First-principles data

compound & case & theory & remark & base-10 logarithm of the Arrhenius A factor for reaction from the adsorbed precursor state in s⁻¹ at 250 °C & log k (base 10, k in s⁻¹) for the surface reaction from the adsorbed state at 250 °C \\
\hline
amorphous SiO$_{2}$ with 4.1×10¹⁴ OH/cm² & reaction Mo(PhEt)2 → Mo(PhEt)* + PhEt (Mo(PhEt)2 = bis(ethylbenzene)molybdenum), supercell area 1.45 nm², p$_{gas}$ = 10 Pa & transition-state theory on r2SCAN+rVV10 & this method missed its lab check on sticking probabilities; a lower path may exist; from a constrained structure, not a true saddle; one patch of a glass that a learned potential made; the slab has a lower form; with estimated vibrations & 12.2 & -9.9 \\